Simulation summary

[rev-vdW-DF2 with HSE06 band edges] 3C-carborundum, Ta interstitial (Ta_i), each chemical potential set to the energy per atom of the pure element (remark: a lower state may be missing; not checked against measurements): formation energy with the Fermi level at midgap = 9.30 eV, thermodynamically stable charge state at EF = E_VBM + Eg/2 = 2 e
[LC-ωPBE-D3(BJ)/SMD//B3LYP-D4] wet-etch step in which aqueous F⁻ together with NH4⁺ breaks the Ge-Si bond of Ge(SiH3)(OH)2-SiH3 (cluster model for SiGe), associative reaction path, 1 M etchant as a preformed complex, 3 added explicit waters (remark: this method missed its lab check): ΔG of the reactant complex vs. separated reactants (25 °C) = 17.1 kJ mol⁻¹, relative Gibbs energy of TS1 (Ge-F formation, 25 °C, separated reactants taken as zero) = 32.7 kJ mol⁻¹, relative Gibbs energy of intermediate 1 (adduct, 25 °C, separated reactants = 0) = 31.7 kJ mol⁻¹, G(TS2) − G(separated reactants) for the Ge–Si bond-breaking step at 25 °C = 143.4 kJ mol⁻¹, second-intermediate free energy referenced to the free reactants (bond broken, entering group bonded to the centre, 25 °C) = 134.2 kJ mol⁻¹, relative free energy of TS3 (2 H transfers, 25 °C, isolated reactants = 0) = 145.9 kJ mol⁻¹